Simulation summary

Crystal, Symmetry, Case, expt., Theory, Remark, Result
Cs2PoCl2Br4, I4/mmm, "(101) surface, 12.5 Å film", -, SCAN+rVV10, -, calculated electronic band gap 3.0 eV
intermetallic Cu4In3Sn, Pmm2, "Ga_In center (site 2 of 3), 1 in 12", -, DFT-PBEsol, -, DOS within ~0.4 eV of EF 0.300 states/eV per atom
CdPo, F-43m, "(110) surface plane, 7.1 Å film", -, r2SCAN+D3(BJ), -, E_vac − E_VBM 5.1 eV
V2SiN2S2, P-6m2, "(11-20) surface, 4.5 Å film", -, PET-MAD-S 1.6 (machine-learned potential), -, E_surf 1.7 J/m²
Nb2FeB2 (niobium iron boride), P4/mbm, "Va_Fe^× center, 30-atom cell", -, DFT-PBEsol, -, DOS within ~0.4 eV of EF 0.528 states/eV per atom; DOS spin polarization near EF 36.82 %; net spin magnetic moment per cell 7.627 μB; largest local spin magnetic moment μ_spin 1.630 μB
intermetallic Ru2Ir3Zn, P4/mmm, "(101) surface plane, 13.1 Å film", -, DFT (r2SCAN), -, DOS within ~0.2 eV of EF 0.873 states/eV per atom
Cd4HgS5 (cadmium mercury sulfide), Imm2, -, -, WC, -, E_f -0.6 eV per atom
La2NBi, P4/nmm, -, -, DFT (r2SCAN), -, V/N 28 A^3/atom
PuSb (plutonium antimonide), Fm-3m, "(001) surface plane, 9.2 Å film", -, DFT (r2SCAN), -, DOS within ~0.2 eV of EF 0.604 states/eV per atom; DOS spin polarization near EF 92.81 %; largest local spin magnetic moment μ_spin 5.108 μB
RhSbSe4, C2/m, "sheet, 4 layers", -, rVV10, -, E_vac − E_VBM 5.4 eV
BaAg2SiS2Te2, C2, "(100) surface plane, 7.1 Å film", -, HSE12s, -, E_vac − E_VBM 6.0 eV
intermetallic SrMg3Cu, P2_1/m, -, -, r2SCAN+rVV10, -, V/N 24 A^3/atom
Ta3GeSi5, C2, "(001) surface plane, 6.6 Å film", -, rev-vdW-DF2, doubtful: it includes the strain energy of another functional's geometry, E_surf 2.6 J/m²
intermetallic Ir2ZnGa, Cmmm, -, -, DFT-PBEsol, -, ΘD (elastic) 359.4 K
intermetallic Sc2CoAl3, P6_3/mmc, "Al_Co^× center, 36-atom cell, from the pure elements", -, PET-OMat-S (machine-learned potential), -, E_f 0.5 eV
intermetallic RuCo6, R-3, "(10-11) surface plane, 8.3 Å film", -, DFT (r2SCAN), -, calculated electronic band gap 0.0 eV
intermetallic TiRh2Al, I4/mmm, "Va_Rh^× center, 32-atom cell", -, HSE12s, -, DOS within ~0.4 eV of EF 0.248 states/eV per atom
Y2Sc2CSn2, I4/mmm, "(001) surface plane, 15.5 Å film", -, hybrid DFT (HSE06), "doubtful: the run may have ended in a false, metastable or unconverged electronic or spin state", calculated electronic band gap 0.3 eV
CdSnO3 (cadmium tin oxide), R3c, "Sn_Cd^× center, 40-atom cell", undoped CdSnO3 (perovskite): band gap 3.0 eV, HSEsol, -, calculated max. energy gap near EF 1.503 eV; calculated occupied-unoccupied gap 1.028 eV
LaFe2Si, R-3m, -, -, r2SCAN+rVV10, -, V/N 19 A^3/atom
ZrMoN (zirconium molybdenum nitride), P4/nmm, "(110) surface plane, 9.0 Å film", -, DFT-PBEsol, -, DOS within ~0.2 eV of EF 0.446 states/eV per atom
Al7P3AsSb3, R3m, -, -, r2SCAN50, -, calculated max. energy gap near EF 2.867 eV; calculated occupied-unoccupied gap 2.867 eV
PbO2 (lead oxide), Pnma, -, -, HSE12s, -, DOS within ~0.4 eV of EF 0.025 states/eV per atom
Hf3Si (hafnium silicide), Pm-3n, -, -, WC, -, DOS within ~0.4 eV of EF 1.083 states/eV per atom
La2O (lanthanum oxide), P4/mmm, -, -, DFT (LDA), -, DOS within ~0.4 eV of EF 0.847 states/eV per atom
Mg2SeTe, P4/mmm, "As_Te center, 1 in 8", -, PET-OMAD-S (machine-learned potential), -, substitution energy E_sub 1.1 eV
intermetallic LuIrSn, P-62m, "(10-10) surface plane, 6.4 Å film", -, HSE12, -, E_vac − EF 3.7 eV
Sr2RhCoSi2 (strontium rhodium cobalt silicide), P-4m2, "Va_Sr^× center, 24-atom cell, from the pure elements", -, vdW-DF, doubtful: it includes the strain energy of another functional's geometry, E_f 2.5 eV
beta-cristobalite SiO2, I-42d, "Fe_Si center, 1 in 8", -, DD-r2SCANH, -, calculated occupied-unoccupied gap 4.164 eV; net spin magnetic moment per cell 4 μB; largest local spin magnetic moment μ_spin 3.797 μB
Rb2GeAs2, Ibam, "neutral Rb interstitial, 30-atom cell, from the pure elements", -, DFT-PBEsol, -, E_f 0.8 eV
Zn7S6Se, Imm2, "Se_S^× center (site 2 of 3), 28-atom cell, from the pure elements", -, hybrid DFT (HSE06), doubtful: it includes the strain energy of another functional's geometry, E_f 0.3 eV
Mn2CoAl2B2 (manganese cobalt aluminum boride), Cmmm, "(100) surface plane, 4.3 Å film", -, HSE12s, -, DOS within ~0.2 eV of EF 0.208 states/eV per atom; DOS spin polarization near EF 24.66 %; largest local spin magnetic moment μ_spin 3.861 μB